DFT results

We ran DFT (r2SCAN) on Sr2YAlO5 (P42/mnm) and found that its ΔHf is -3.35 eV atom⁻¹. We ran r2SCAN+DMFT at 600 K with a fixed double counting, paramagnetic on Mn2AlC (P63/mmc) (double counting: fixed, bands: r2scan, kelvin: 600) and found that its DMFT-calculated electronic gap of the paramagnet is 0.0 eV, its long-lived local magnetic moment (DMFT) is 1.23 μ_B and its equal-time local moment from DMFT is 2.24 μ_B. We ran DFT (r2SCAN) on LaCoSi2 (R-3m) and found that its rigidity modulus is 63 GPa and its Young modulus is 161 GPa. When K3BaNb2Mo2O12 (Fdd2) is calculated with DFT (PBEsol), the rigidity modulus is 117 GPa and the Young modulus is 293 GPa. When ZrTa2O7 (Pnma) is calculated with r2SCAN+rVV10, the density is 8.12 g cm⁻³, the signed distance to the hull of all other phases (positive above) is 51 meV atom⁻¹ and the cohesive energy per atom is 7.54 eV atom⁻¹. We ran DFT (r2SCAN) on ZrMoO4 (P21/c) and found that its density is 5.84 g cm⁻³, its signed distance to the hull of all other phases (positive above) is 46 meV atom⁻¹, its cohesive energy per atom is 6.66 eV atom⁻¹ and its D(EF) is 0.10 per eV per atom. We ran DFT (r2SCAN) on Ag3RhHfO5 (Cmcm) and found that its atomic volume is 13.1 A^3/atom. When VGe2 (P6222) (double counting: fixed, bands: pbesol, kelvin: 600) is calculated with PBEsol+DMFT at 600 K with a fixed double counting, the relative DMFT spectral weight of the magnetic ions at the poorer gap edge (taken as 0 for no gap or a gap set by a wide band) is 0.00 %. When Cs2AgW(SH)S4 (Pmm2) is calculated with hybrid DFT (HSE06), the computed band gap is 1.45 eV. When NH4CuF3 (Pna21) is calculated with DFT (r2SCAN), the density is 3.29 g cm⁻³, the signed distance to the hull of all other phases (positive above) is -2 meV atom⁻¹ and the cohesive energy per atom is 3.55 eV atom⁻¹. When C28H30O2N8Se8S4 (P-1) is calculated with G0W0@r2SCAN, the computed smallest vertical QP gap minus fundamental QP gap (G₀W₀ without e–h interaction) is 0.13 eV. We ran r2SCAN+rVV10 on the (001) surface of Tc2SBr2Cl4 (C2/m) and found that its WF is 6.66 eV. When LiCa4AuSi2 (I4/mcm) is calculated with DFT (r2SCAN), the computed band gap is 0.00 eV. When Li4SeO5 (I4/m) is calculated with DFT (r2SCAN), the K0 is 79 GPa. We ran DFT (r2SCAN) on the (331) surface of Heusler Pd2TiSn (Fm-3m) and found that its γ_surf is 1.42 J m-2. We ran DFT (r2SCAN) on Cs2IF (R-3m) and found that its atomic volume is 39.9 A^3/atom. When VSbF8 (P1) is calculated with r2SCAN+rVV10, the net magnetization is 0.00 μB per atom. When Ba2MnF7 (C2/m) is calculated with PET-OMat, harmonic, on a structure that the potential relaxed and DFT didn't, the MLIP-predicted lowest ω_opt(Γ) (< 0 if imaginary) is 62 1/cm, the highest Γ-point phonon frequency without LO-TO splitting (machine-learning potential) is 585 1/cm, the lowest cell-doubling zone-boundary phonon frequency (MLIP, imaginary modes shown as negative) is -71 1/cm, the MLIP minimum phonon frequency ω_min (negative if imaginary, otherwise 0) is -71 1/cm and the highest phonon frequency from a machine-learned interatomic potential is 629 1/cm. When the (101) surface of CaLuCo2C2 (P-4m2) is calculated with DFT (r2SCAN), the γ_surf is 1.61 J m-2. We ran DFT (r2SCAN) on rhombohedral perovskite LaAlO3 and found that its ΔHf is -3.62 eV atom⁻¹. In experiments on LaAlO3 (R-3c), the formation enthalpy is -3.7345 eV/atom (perovskite, 298 K). When AlPO4 (Cmcm) is calculated with hybrid DFT (HSE06), the computed band gap is 7.26 eV. Experiment gives AlPO4 (phase not stated) an optical gap of 8.1 eV. We ran DFT (PBEsol) on TaN (P-6m2) (along: 0 0 1) and found that its ideal strength in tension is 104.5 GPa and its critical tensile strain εc at peak stress is 22 %. We ran r2SCAN+U on Ni2FeOsO6 (R3) and found that its rigidity modulus is 86 GPa and its Young modulus is 226 GPa. We ran DFT (r2SCAN) on V4MoS4 (I4/m) and found that its atomic volume is 15.0 A^3/atom. When monoclinic Pb3(PO4)2 (C2/c) is calculated with DFT (r2SCAN), the K0 is 36 GPa. When Pb3(PO4)2 (trigonal high-pressure phase, R-3m) is measured, the bulk modulus is 43.93 GPa (298 K, fit to data at 1.8-6 GPa, extrapolated to zero pressure, compression). We ran DFT (r2SCAN) on LaB3C3 (Pm-3n) and found that its atomic volume is 8.5 A^3/atom. When LiSrCl3 (Cmcm) is calculated with r2SCAN0, the net magnetization is 0.00 μB per atom. When CaRuSb2Te6 (Pmc21) is calculated with DFT (r2SCAN), the computed band gap is 0.00 eV. When CuZn2FeO4 (P-3m1) is calculated with hybrid DFT (HSE06), the atomic volume is 11.8 A^3/atom. We ran DFT (r2SCAN) on the (110) surface of MnNbN (P4/nmm) and found that its WF is 3.65 eV. We ran r2SCAN+rVV10 on Au2SbSe3 (Cm) and found that its density is 8.48 g cm⁻³, its signed distance to the hull of all other phases (positive above) is 59 meV atom⁻¹, its cohesive energy per atom is 3.19 eV atom⁻¹ and its D(EF) is 0.36 per eV per atom. We ran DFT (r2SCAN) on ordered In0.5GaAl0.5O3 (Pna21) and found that its density is 5.80 g cm⁻³, its signed distance to the hull of all other phases (positive above) is 32 meV atom⁻¹ and its cohesive energy per atom is 5.17 eV atom⁻¹.